Computed values

r2SCAN+U gives Ge2VO6 (C2/c) an energy of a vacancy of O in a face of 3.40 eV.